Relaxed structures from a DFT study of these cases:
- Cu on Ga's site with added H near the interface of amorphous HfO2 on amorphous InGaZnO4
- Cu on Ga's site near the interface of amorphous HfO2 on amorphous InGaZnO4

They can include metastable forms and reference structures, such as a clean host or a free molecule. Learned potentials proposed many of the starting structures, and made any amorphous part.

A periodic cell (CuGa19HHf40In20O160Zn20, charge +1), relaxed in r2SCAN:
261
Lattice="11 0 0 0 11 0 0 0 26.3517" pbc="T T T"
O 7.871 1.051 0.065
O 6.05 8.408 0.104
In 1.716 9.329 0.237
O 4.392 5.707 0.419
O 5.18 0.091 0.477
Ga 0.879 4.339 0.718
O 3.434 8.276 0.654
In 9.528 2.165 0.879
O 10.395 5.611 0.889
Zn 5.222 2.03 0.978
O 0.206 7.971 1.128
O 7.63 9.785 1.539
Zn 6.972 7.495 1.575
O 7.183 5.431 1.668
In 4.841 9.567 1.822
In 1.882 1.05 1.905
In 9.692 9.541 1.862
O 0.733 10.305 1.865
O 0.754 2.846 1.992
O 1.849 5.363 2.001
Zn 7.244 0.589 2.091
O 3.656 2.169 2.209
Ga 8.999 5.519 2.222
In 3.629 6.611 2.155
O 8.768 7.455 2.322
O 6.589 2.421 2.36
Ga 0.653 6.774 2.481
O 9.231 3.68 2.624
O 9.217 0.911 2.689
Zn 6.169 4.222 2.846
O 5.345 7.739 2.773
O 3.198 10.451 2.833
Zn 2.968 3.796 2.919
O 1.994 7.828 3.142
O 4.525 4.925 3.496
O 5.845 10.843 3.461
O 10.462 5.935 3.649
Ga 1.623 9.618 3.588
Zn 4.232 0.942 3.705
Zn 8.146 2.46 3.796
In 0.102 3.848 3.792
O 10.298 9.291 3.937
O 1.211 0.603 4.116
O 7.662 5.946 4.527
In 9.094 7.596 4.525
In 10.165 0.373 4.599
O 1.999 3.988 4.608
In 5.773 7.092 4.71
Ga 6.787 10.328 4.93
O 6.817 3.223 5.042
O 3.674 6.825 5.045
O 7.231 8.592 5.035
O 10.196 2.634 5.201
O 8.147 0.602 5.286
O 3.749 1.705 5.408
O 2.049 9.429 5.471
In 3.628 4.802 5.602
Ga 7.274 4.775 5.896
Zn 5.453 2.15 6.01
In 2.006 0.62 6.096
Ga 2.995 8.025 6.204
O 5.641 5.551 6.343
O 5.973 0.043 6.473
O 9.908 7.519 6.475
O 10.912 10.739 6.519
Zn 0.372 8.803 6.756
Ga 10.636 3.054 6.941
O 4.715 8.491 6.854
Ga 7.74 0.985 7.094
O 0.079 4.763 7.437
O 8.343 4.893 7.403
O 1.79 7.439 7.453
O 0.994 1.917 7.618
O 3.264 4.448 7.638
Ga 9.769 6.099 7.584
Ga 4.818 10.146 7.604
O 6.477 2.302 7.672
Zn 5.581 6.948 7.718
O 9.189 2.167 7.772
O 3.099 10.781 7.757
Zn 1.734 5.611 8.125
O 8.364 10.655 8.218
In 10.371 0.389 8.457
O 7.213 7.288 8.676
In 7.825 3.476 8.941
O 0.58 9.566 8.863
Zn 2.03 2.28 9.153
Zn 5.512 1.541 9.26
Ga 4.204 4.548 9.299
O 4.538 6.436 9.275
O 10.269 6.66 9.332
Ga 2.344 10.004 9.29
O 5.575 10.555 9.279
In 7.581 9.169 9.362
O 3.962 2.646 9.614
O 3.656 8.876 9.908
O 6.106 4.474 10.013
O 2.418 5.405 10.124
Ga 10.921 8.31 10.069
O 7.09 1.956 10.295
O 2.229 0.466 10.361
O 10.098 0.964 10.417
Ga 3.178 7.149 10.54
O 9.031 3.946 10.599
In 6.357 6.595 10.554
O 9.326 9.026 10.625
Ga 9.636 5.679 10.783
O 1.387 2.782 10.934
Cu 4.793 10.016 10.938
O 1.429 7.916 11.065
O 6.569 8.707 11.15
In 8.305 0.675 11.353
Zn 0.649 0.609 11.554
In 3.367 1.905 11.595
O 8.196 6.396 11.641
Zn 6.78 3.37 11.719
Ga 1.711 4.441 11.657
O 5.209 0.702 11.793
O 0.006 5.223 11.909
O 4.552 6.784 11.903
O 3.521 3.964 12.132
In 9.886 3.237 12.478
In 8.556 8.445 12.546
O 4.186 9.511 12.583
O 0.321 9.966 12.566
H 5.046 0.38 12.696
O 7.961 2.19 12.877
Ga 4.481 5.26 12.91
Ga 1.055 8.327 12.953
O 8.112 10.528 13.028
O 6.199 4.552 13.147
O 10.83 1.561 13.186
Zn 5.499 8.269 13.229
O 2.752 1.032 13.363
O 2.025 6.697 13.443
O 10.395 7.492 13.359
O 1.196 3.921 13.578
Zn 7.767 5.821 13.729
O 7.165 7.644 13.831
Zn 10.296 10.722 13.948
O 9.398 4.618 13.995
Hf 0.227 5.735 14.138
Zn 3.255 10.263 14.164
Hf 1.469 2.127 14.472
Hf 7.478 0.988 14.631
O 4.273 5.53 14.735
O 1.86 8.873 14.708
O 5.691 2.267 15.033
O 4.666 8.328 15.094
Hf 3.006 7.14 15.257
Hf 5.689 4.24 15.393
O 9.021 10.905 15.397
O 0.718 0.335 15.514
O 8.473 2.38 15.719
O 7.35 5.232 15.685
O 6.124 10.848 15.668
O 2.918 2.646 15.833
O 1.646 5.667 15.82
O 0.136 2.816 15.915
O 10.199 6.042 15.912
O 3.406 10.729 16.048
Hf 9.203 4.29 16.204
Hf 4.548 1.285 16.501
Hf 10.052 1.185 16.586
Hf 5.809 9.035 16.659
Hf 1.299 9.743 16.72
O 7.508 8.108 16.886
O 2.402 7.879 17.104
O 10.806 8.275 17.122
O 5.389 4.245 17.315
Hf 0.606 6.427 17.446
Hf 1.786 3.372 17.469
O 10.891 4.35 17.641
O 5.05 7.377 17.735
O 10.508 10.619 17.821
O 5.861 1.456 18.017
O 8.308 4.631 17.958
Hf 6.748 6.111 18.106
Hf 9.032 8.776 18.117
O 9.349 2.005 18.297
O 3.481 2.283 18.25
O 2.271 10.274 18.329
O 2.121 5.161 18.541
O 5.146 9.879 18.464
O 1.038 1.982 18.622
O 7.995 10.441 18.56
Hf 3.557 8.502 18.97
Hf 5.229 3.209 19.141
O 8.109 7.196 19.156
Hf 9.839 3.805 19.308
O 10.59 6.123 19.309
Hf 9.666 0.444 19.64
O 1.665 7.777 19.649
Hf 6.319 0.235 19.725
Hf 2.567 0.851 19.665
O 5.835 5.306 19.652
O 9.976 8.91 19.962
O 6.855 2.502 20.145
O 4.568 1.267 20.35
Hf 1.395 5.776 20.367
O 8.636 4.796 20.536
O 0.515 0.17 20.596
O 4.282 7.585 20.595
O 3.013 9.921 20.581
O 0.446 4.035 20.71
O 9.692 2.223 20.765
O 4.179 3.828 20.774
O 8.109 0.179 20.924
Hf 9.261 6.716 20.888
Hf 0.797 9.122 21.012
O 2.277 1.995 21.368
O 5.985 9.918 21.415
Hf 4.687 5.722 21.562
Hf 7.547 3.531 21.722
O 0.171 7.028 21.733
O 7.896 7.834 21.839
Hf 0.39 2.242 21.869
O 2.564 5.946 21.972
Hf 4.185 9.228 22.226
Hf 4.133 2.333 22.308
O 6.523 5.201 22.258
Hf 7.899 9.781 22.387
O 2.081 8.695 22.578
O 10.063 9.554 22.561
O 4.033 0.222 22.825
O 6.167 2.416 22.864
O 8.971 5.66 22.857
O 5.085 7.386 23.057
O 4.154 4.285 23.194
O 8.713 2.902 23.257
O 0.608 0.815 23.446
Hf 1.538 6.97 23.439
O 0.411 3.4 23.514
Hf 7.26 6.722 23.54
O 8.509 0.117 24.015
O 7.252 8.759 24.11
O 3.26 2.117 24.284
Hf 9.694 4.425 24.338
Hf 10.397 10.418 24.363
O 3.963 9.263 24.489
O 6.114 0.306 24.571
Hf 7.31 1.993 24.573
O 0.106 6.024 24.591
O 2.958 6.34 24.691
Hf 4.119 0.236 24.855
O 5.897 5.845 24.861
O 0.615 8.633 24.879
Hf 1.2 2.066 24.997
Hf 4 4.346 25.158
O 8.494 6.345 25.26
Hf 4.588 7.424 25.287
O 8.245 3.599 25.613
O 5.569 3.068 25.716
Hf 7.272 10.024 25.787
O 10.789 0.81 25.918
O 10.748 3.35 25.921
Hf 10.162 7.272 25.858
O 9.3 9.249 25.906
O 2.265 3.686 26.009
O 2.379 0.387 26.114
Zn 6.859 4.836 26.215

A periodic cell (CuGa19HHf40In20O160Zn20, charge +1), relaxed in r2SCAN:
261
Lattice="11 0 0 0 11 0 0 0 26.3517" pbc="T T T"
O 7.885 1.069 0.066
O 6.058 8.43 0.083
In 1.72 9.354 0.24
O 4.406 5.712 0.41
O 5.2 0.114 0.465
O 3.443 8.303 0.641
Ga 0.881 4.361 0.714
In 9.55 2.169 0.886
O 10.393 5.616 0.883
Zn 5.235 2.044 0.969
O 0.217 7.981 1.144
Zn 6.995 7.506 1.53
O 7.646 9.791 1.53
O 7.196 5.443 1.643
In 4.875 9.587 1.806
In 1.901 1.079 1.91
In 9.709 9.547 1.876
O 0.76 10.315 1.886
O 0.768 2.872 1.991
O 1.862 5.4 1.984
Zn 7.268 0.601 2.082
In 3.633 6.649 2.112
O 3.675 2.214 2.205
Ga 9.007 5.524 2.226
O 8.769 7.454 2.326
O 6.587 2.426 2.373
Ga 0.674 6.804 2.508
O 9.235 3.685 2.626
O 9.233 0.918 2.689
O 5.364 7.747 2.725
Zn 6.165 4.229 2.782
O 3.243 10.503 2.799
Zn 2.986 3.844 2.898
O 2.026 7.851 3.164
O 5.875 10.845 3.44
O 4.567 4.987 3.497
Ga 1.716 9.66 3.588
Zn 4.288 0.986 3.696
O 10.479 5.948 3.652
Zn 8.158 2.457 3.808
In 0.106 3.856 3.794
O 10.26 9.289 3.953
O 1.228 0.627 4.108
O 7.702 5.882 4.498
In 9.084 7.589 4.531
In 10.187 0.364 4.606
O 2.014 4.044 4.575
In 5.811 6.986 4.606
Ga 6.814 10.294 4.899
O 7.186 8.539 5.044
O 6.853 3.151 5.098
O 3.755 6.891 5.089
O 10.198 2.636 5.194
O 8.169 0.555 5.289
O 3.764 1.751 5.389
O 2.206 9.523 5.442
In 3.626 4.845 5.588
Ga 7.303 4.726 5.886
In 2.042 0.654 6.091
Zn 5.441 2.148 6.084
Ga 3.019 8.076 6.218
O 5.669 5.513 6.316
O 5.967 0.014 6.418
O 9.836 7.522 6.5
O 10.981 10.714 6.507
Zn 0.322 8.785 6.78
Ga 10.604 3.063 6.943
Ga 7.722 0.946 7.101
O 4.601 8.471 7.199
O 1.719 7.442 7.338
O 0.037 4.775 7.438
O 8.334 4.86 7.41
O 0.974 1.929 7.605
O 3.236 4.538 7.599
Ga 9.72 6.106 7.617
Ga 4.873 10.226 7.64
O 6.441 2.214 7.745
Zn 5.634 6.857 7.708
O 9.172 2.142 7.755
O 3.149 10.869 7.799
Zn 1.685 5.642 8.091
O 8.419 10.569 8.124
In 10.367 0.386 8.429
O 7.253 7.183 8.696
In 7.818 3.449 8.95
H 3.916 8.379 8.873
O 0.544 9.543 8.861
Zn 1.969 2.294 9.169
Ga 2.293 10.063 9.247
Ga 4.164 4.53 9.269
O 4.54 6.396 9.306
O 10.285 6.688 9.348
In 7.595 9.103 9.283
O 5.761 10.472 9.268
Zn 5.482 1.536 9.468
O 3.867 2.696 9.552
O 3.469 8.697 9.69
O 6.087 4.412 10.037
O 2.338 5.404 10.11
Ga 10.902 8.338 10.119
O 7.205 1.947 10.297
O 2.132 0.438 10.373
O 10.104 0.917 10.399
O 9.094 3.956 10.554
In 6.326 6.516 10.575
Ga 3.091 7.064 10.637
O 9.262 9.009 10.641
Ga 9.635 5.691 10.782
O 1.312 2.768 10.95
O 1.417 7.963 11.138
O 6.43 8.649 11.056
Cu 5.279 10.124 11.124
In 8.345 0.634 11.374
O 5.058 0.892 11.386
Zn 0.605 0.559 11.601
In 3.287 1.874 11.611
O 8.185 6.414 11.632
Zn 6.685 3.264 11.741
Ga 1.662 4.42 11.658
O 10.994 5.254 11.934
O 4.489 6.783 11.943
O 3.459 3.959 12.132
In 9.847 3.227 12.454
In 8.621 8.433 12.61
O 0.153 9.901 12.566
O 4.499 9.656 12.687
O 7.921 2.159 12.892
Ga 4.434 5.233 12.926
Ga 1.027 8.33 13.015
O 7.983 10.476 13.006
O 6.16 4.529 13.137
O 10.747 1.535 13.189
O 2.591 0.969 13.34
O 10.387 7.468 13.428
Zn 5.549 8.246 13.353
O 2.005 6.671 13.46
O 1.145 3.883 13.589
Zn 7.761 5.768 13.717
O 7.217 7.599 13.846
O 9.379 4.585 13.997
Zn 10.255 10.715 13.994
Zn 3.381 10.325 14.133
Hf 0.219 5.699 14.158
Hf 1.401 2.095 14.49
Hf 7.387 0.961 14.616
O 1.918 8.897 14.662
O 4.257 5.51 14.752
O 5.627 2.252 15.05
O 4.691 8.27 15.178
Hf 3 7.133 15.257
Hf 5.677 4.225 15.406
O 8.928 10.866 15.387
O 0.635 0.305 15.508
O 8.388 2.348 15.723
O 7.343 5.204 15.685
O 6.065 10.836 15.717
O 2.851 2.607 15.845
O 1.641 5.656 15.83
O 0.045 2.78 15.927
O 10.183 6.004 15.927
O 3.344 10.733 16.044
Hf 9.186 4.247 16.209
Hf 4.517 1.265 16.527
Hf 9.961 1.147 16.577
Hf 5.821 9.021 16.713
Hf 1.323 9.751 16.707
O 7.515 8.077 16.903
O 2.403 7.881 17.097
O 10.811 8.272 17.104
O 5.373 4.254 17.327
Hf 0.594 6.419 17.444
Hf 1.768 3.36 17.49
O 10.892 4.338 17.649
O 5.064 7.385 17.81
O 10.49 10.611 17.822
O 5.854 1.465 18.027
O 8.305 4.615 17.966
Hf 6.76 6.107 18.121
Hf 9.045 8.771 18.119
O 9.333 1.997 18.299
O 3.471 2.277 18.258
O 2.255 10.283 18.337
O 2.121 5.153 18.545
O 5.123 9.901 18.483
O 7.984 10.428 18.553
O 1.028 1.999 18.679
Hf 3.557 8.502 18.986
Hf 5.225 3.212 19.146
O 8.123 7.19 19.168
Hf 9.843 3.793 19.312
O 10.597 6.128 19.31
Hf 9.678 0.437 19.643
Hf 6.321 0.248 19.729
Hf 2.564 0.853 19.683
O 5.847 5.301 19.67
O 1.672 7.778 19.657
O 9.984 8.919 19.964
O 6.853 2.506 20.152
O 4.568 1.277 20.361
Hf 1.4 5.775 20.369
O 8.648 4.796 20.542
O 0.521 0.17 20.61
O 4.285 7.596 20.616
O 3.01 9.927 20.591
O 0.44 4.046 20.728
O 9.701 2.217 20.761
O 4.171 3.838 20.775
O 8.116 0.181 20.918
Hf 9.27 6.715 20.893
Hf 0.804 9.123 21.02
O 2.279 2.002 21.384
O 5.991 9.929 21.423
Hf 4.693 5.728 21.565
Hf 7.546 3.543 21.722
O 0.178 7.035 21.737
O 7.907 7.842 21.837
Hf 0.391 2.248 21.874
O 2.569 5.951 21.974
Hf 4.192 9.24 22.232
Hf 4.137 2.344 22.309
O 6.532 5.215 22.263
Hf 7.91 9.788 22.385
O 2.087 8.701 22.587
O 10.075 9.559 22.565
O 4.039 0.238 22.827
O 6.173 2.429 22.87
O 8.981 5.671 22.862
O 5.093 7.403 23.064
O 8.729 2.908 23.243
O 4.165 4.298 23.192
Hf 1.545 6.975 23.44
O 0.618 0.824 23.454
O 0.423 3.409 23.519
Hf 7.274 6.736 23.541
O 8.526 0.129 24.017
O 7.271 8.773 24.106
O 3.274 2.135 24.292
Hf 9.711 4.43 24.331
Hf 10.411 10.423 24.366
O 3.974 9.281 24.484
O 6.131 0.317 24.561
Hf 7.327 2.003 24.566
O 0.115 6.031 24.597
O 2.968 6.349 24.691
Hf 4.135 0.252 24.855
O 5.908 5.86 24.854
O 0.628 8.641 24.888
Hf 1.213 2.073 25.004
Hf 4.007 4.354 25.156
O 8.5 6.372 25.264
Hf 4.597 7.438 25.269
O 8.257 3.613 25.595
O 5.584 3.083 25.713
Hf 7.294 10.04 25.778
O 10.809 0.81 25.929
O 10.756 3.352 25.923
Hf 10.174 7.279 25.867
O 9.316 9.259 25.908
O 2.27 3.704 26.01
O 2.396 0.408 26.118
Zn 6.877 4.848 26.192

A periodic cell (CuGa19HHf40In20O160Zn20, charge +1), relaxed in r2SCAN:
261
Lattice="11 0 0 0 11 0 0 0 26.3517" pbc="T T T"
O 7.858 1.093 0.084
O 6.007 8.443 0.117
In 1.677 9.379 0.249
O 4.339 5.734 0.388
O 5.18 0.119 0.469
O 3.392 8.322 0.648
Ga 0.823 4.369 0.721
O 10.327 5.6 0.817
In 9.536 2.14 0.912
Zn 5.2 2.046 0.98
O 0.179 7.96 1.174
O 7.145 5.444 1.622
Zn 6.91 7.489 1.568
O 7.607 9.808 1.556
In 4.854 9.597 1.828
In 1.87 1.099 1.897
In 9.664 9.505 1.907
O 0.723 10.315 1.901
O 0.688 2.857 1.971
O 1.789 5.401 2.029
In 3.582 6.645 2.095
Zn 7.237 0.593 2.167
O 3.627 2.256 2.217
Ga 8.968 5.52 2.163
O 8.695 7.429 2.334
O 6.523 2.402 2.405
O 9.186 3.693 2.589
Ga 0.646 6.841 2.583
O 9.188 0.937 2.751
Zn 6.153 4.219 2.775
O 5.275 7.746 2.769
O 3.232 10.573 2.766
Zn 2.979 3.886 2.953
O 2.014 7.879 3.205
O 4.566 4.997 3.47
O 5.831 10.834 3.511
O 10.419 5.938 3.645
Ga 1.765 9.703 3.59
Zn 4.298 1.062 3.701
Zn 8.169 2.472 3.826
In 0.053 3.849 3.772
O 10.151 9.231 3.976
O 1.181 0.607 4.108
O 7.563 5.789 4.547
In 8.951 7.527 4.549
In 10.142 0.289 4.639
O 1.947 3.958 4.609
In 5.638 6.846 4.635
O 7.049 8.413 5.038
Ga 6.701 10.179 4.984
O 10.101 2.64 5.16
O 6.86 3.001 5.15
O 3.583 6.653 5.153
O 8.146 0.352 5.369
O 3.77 1.852 5.43
O 2.397 9.585 5.396
In 3.525 4.626 5.757
Ga 7.209 4.603 5.925
In 2.041 0.637 6.057
Zn 5.498 1.941 6.16
Ga 2.935 8.005 6.153
O 5.538 5.298 6.397
O 9.716 7.478 6.525
O 0.018 10.682 6.529
O 5.901 10.863 6.538
Ga 10.567 3.067 6.893
Zn 0.167 8.764 6.891
O 4.621 8.325 6.963
Ga 7.804 0.779 7.155
O 1.606 7.467 7.273
O 8.291 4.749 7.418
O 0.996 1.955 7.49
O 10.988 4.765 7.497
Ga 9.607 6.056 7.632
Zn 5.563 6.779 7.691
Ga 4.788 9.937 7.749
O 9.252 2.045 7.761
O 6.566 2.068 7.782
O 3.051 4.425 7.829
O 3.17 10.901 7.846
Zn 1.608 5.776 8.189
O 8.544 10.501 8.25
In 10.521 0.429 8.515
H 3.283 0.655 8.452
O 7.23 7.122 8.642
Zn 2.08 2.918 8.719
O 0.418 9.476 8.888
In 7.921 3.281 8.983
O 4.01 2.415 9.26
O 4.64 6.112 9.294
In 7.561 9.035 9.28
O 5.783 10.327 9.266
O 10.141 6.713 9.381
Zn 5.668 1.335 9.452
Ga 4.431 4.246 9.468
O 3.607 8.682 9.663
Ga 2.076 9.577 9.846
O 6.271 4.244 10.067
O 2.052 5.84 10.144
Ga 10.658 8.356 10.155
O 2.027 0.269 10.403
O 7.324 1.761 10.387
Ga 3.413 7.043 10.424
O 10.122 0.982 10.498
O 9.214 3.887 10.485
In 6.446 6.411 10.546
O 1.486 2.896 10.574
Ga 9.671 5.616 10.803
O 9.104 9.103 10.794
O 1.257 8.336 11.11
O 6.414 8.546 11.057
Cu 5.225 10.002 11.088
O 5.037 0.8 11.319
In 3.232 1.77 11.288
O 3.723 4.059 11.421
Ga 1.741 4.5 11.43
In 8.424 0.378 11.463
Zn 0.595 0.514 11.652
O 8.228 6.327 11.658
Zn 6.684 2.975 11.82
O 0.021 5.116 11.938
O 4.614 6.716 11.886
In 9.848 3.129 12.374
O 4.457 9.551 12.655
O 10.975 9.974 12.711
Ga 4.446 5.112 12.758
In 8.646 8.439 12.824
O 8.1 2.039 12.94
Ga 0.993 8.44 13.034
O 6.098 4.311 13.091
O 0.128 1.735 13.187
O 7.95 10.424 13.213
O 2.856 1.038 13.251
Zn 5.538 8.129 13.278
O 1.741 4.064 13.352
O 1.973 6.814 13.417
O 10.427 7.417 13.354
Zn 7.7 5.622 13.573
O 7.188 7.464 13.837
O 9.462 4.554 13.918
Hf 0.292 5.661 14.055
Zn 3.471 10.357 14.125
Zn 10.675 10.983 14.218
Hf 1.831 2.338 14.344
O 4.178 5.49 14.545
O 1.91 8.992 14.683
Hf 7.702 0.952 14.768
O 5.947 2.252 15.149
O 4.699 8.192 15.131
Hf 2.971 7.158 15.194
Hf 5.492 4.184 15.397
O 9.315 0.042 15.535
O 7.218 5.127 15.504
O 1.004 0.409 15.633
O 3.338 2.819 15.737
O 8.808 2.459 15.753
O 0.584 2.905 15.799
O 1.675 5.604 15.782
O 10.219 6.062 15.799
O 6.416 10.867 15.886
O 3.831 10.639 16.016
Hf 9.042 4.433 16.12
Hf 4.762 1.286 16.552
Hf 10.389 1.421 16.739
Hf 5.682 9.118 16.668
Hf 1.2 9.705 16.762
O 7.388 8.132 16.933
O 2.29 7.858 17.049
O 10.7 8.267 17.115
O 5.372 4.383 17.347
Hf 1.909 3.46 17.359
Hf 0.538 6.407 17.367
O 10.806 4.29 17.546
O 4.94 7.469 17.825
O 8.213 4.772 17.904
O 10.527 10.658 17.863
O 5.954 1.557 18.11
Hf 6.639 6.218 18.144
Hf 8.951 8.823 18.117
O 3.506 2.329 18.228
O 1.049 1.946 18.322
O 2.309 10.294 18.255
O 9.326 2.022 18.353
O 2.059 5.209 18.49
O 5.112 9.972 18.526
O 7.961 10.475 18.635
Hf 3.508 8.555 18.994
Hf 5.234 3.299 19.179
O 10.549 6.143 19.24
O 8.04 7.277 19.188
Hf 9.777 3.867 19.268
Hf 2.551 0.887 19.618
Hf 9.596 0.477 19.665
O 5.752 5.423 19.7
O 1.629 7.843 19.662
Hf 6.286 0.27 19.779
O 9.935 8.917 19.966
O 6.837 2.652 20.222
Hf 1.341 5.824 20.327
O 4.549 1.329 20.357
O 0.486 0.234 20.547
O 8.582 4.875 20.482
O 0.421 4.056 20.625
O 4.223 7.679 20.646
O 2.959 10.01 20.579
O 9.663 2.287 20.777
O 4.123 3.888 20.767
Hf 9.219 6.777 20.849
O 8.06 0.245 20.987
Hf 0.74 9.186 21.018
O 2.243 2.042 21.309
O 5.954 9.948 21.462
Hf 4.63 5.786 21.575
O 0.117 7.041 21.708
Hf 7.574 3.646 21.791
Hf 0.361 2.293 21.862
O 2.504 5.979 21.943
O 7.904 7.868 21.884
Hf 4.134 9.281 22.239
Hf 4.109 2.39 22.295
O 6.46 5.271 22.268
Hf 7.859 9.82 22.426
O 2.028 8.736 22.572
O 10.056 9.602 22.553
O 4 0.288 22.827
O 8.882 5.572 22.835
O 6.147 2.503 22.896
O 5.032 7.444 23.074
O 4.102 4.338 23.182
O 8.734 2.877 23.284
O 0.575 0.856 23.438
Hf 1.495 6.997 23.416
O 0.409 3.451 23.502
Hf 7.229 6.753 23.552
O 8.492 0.126 24.048
O 7.205 8.796 24.133
O 3.231 2.179 24.283
Hf 9.667 4.446 24.357
Hf 10.383 10.443 24.375
O 3.924 9.325 24.486
O 6.099 0.342 24.564
Hf 7.302 2.024 24.575
O 0.062 6.064 24.56
O 2.914 6.387 24.673
Hf 4.105 0.293 24.856
O 5.856 5.895 24.857
O 0.591 8.666 24.898
Hf 1.174 2.096 24.989
Hf 3.942 4.375 25.146
O 8.478 6.414 25.224
Hf 4.546 7.472 25.268
O 8.183 3.66 25.585
O 5.513 3.109 25.732
Hf 7.251 10.065 25.808
O 10.794 0.803 25.929
O 10.704 3.334 25.913
Hf 10.144 7.299 25.863
O 9.28 9.27 25.93
O 2.208 3.737 26.009
O 2.369 0.443 26.119
Zn 6.771 4.836 26.192
